Simulation summary

We ran r²SCAN+rVV10 on the (100) surface of BiSb3S6 (space group P21/m) (ending in Sb over 2 S, Sb and S, from the bulk band edges) and found that its E_vac − E_VBM is 5.18 eV.

We ran r²SCAN with HSE06 band edges on an O-site vacancy (VO) in monoclinic RbBiCr4O14 (space group P21/c) (position 4e, fractional coordinates 0.13, 0.22, 0.87, with the crystal's decomposition phases as atomic reservoirs) (remark: further charges may be stable) and found that its formation energy E_f of the defect with charge +2 for a Fermi level at the top of the valence band is -2.48 eV and its formation energy E_f of the defect with charge +1 for a Fermi level at the top of the valence band is -0.76 eV.